Ga3PNSb (space group No. 8) was studied in SevenNet-0 (machine-learned potential), where its G_Hill equals 10.87 GPa, its VRH-averaged elastic modulus E equals 30.26 GPa, its maximum zone-centre phonon frequency ω_max of the modelled cell equals 408.8 cm-1, its Voigt-Reuss-Hill Poisson ratio ν_VRH equals 0.392, its vL (polycrystal) equals 3.461 km s⁻¹ and its transverse wave speed cT in a polycrystalline solid equals 1.461 km s⁻¹.
Within SCAN+rVV10, BeLi2Br4 (space group I-42m) is found to have a computed E_gap of 5.80 eV.
Al2PAs (space group No. 160) (+0.75% (0001) biaxial strain) was studied in GFN1-xTB (tight binding), where its cell volume per atom equals 21.7 Å³/atom.
Within r2SCAN meta-GGA, Tl2H2IBr3 (space group Fmm2) is found to have a cell volume per atom of 29.8 Å³/atom.
Cr3SnGe2 (space group P6/mmm) was studied in DFT (PBEsol) (remark: without LO-TO splitting), where its highest phonon wavenumber at q = 0 (without LO–TO splitting) equals 360 cm-1.
CaPb2WO6 (space group No. 12) was studied in DFT (PBEsol), where its transverse wave speed cT in a polycrystalline solid equals 2.031 km s⁻¹ and its Debye temperature ΘD from the average sound velocity equals 282.4 K.
Ba2CdTeO6 (space group No. 148) was studied in SevenNet-0+D3(BJ) (machine-learned potential), where its formation energy from the elements equals -2.07 eV per atom.
Cd5HgS5Se (space group No. 156) was studied in DFT (PBEsol) (remark: doubtful: the gap is so narrow that the bands may be inverted), where its CBM effective mass equals 0.06 m₀.
GaAlN2 (space group No. 160) (pressurized to 2 GPa) was studied in evGW0@r2SCAN, where its computed minimum vertical band gap equals 4.591 eV.
Within PBEsol+D3(BJ), Ga2S2Se (space group No. 9) is found to have a cell volume per atom of 21.4 Å³/atom.
Within r2SCAN meta-GGA, HfMo2SiC4 (space group P3m1) is found to have a formation energy from the elements of 0.01 eV per atom.
Within DFT-LDA, NiCuAl (space group No. 63) is found to have a cell volume per atom of 11.3 Å³/atom.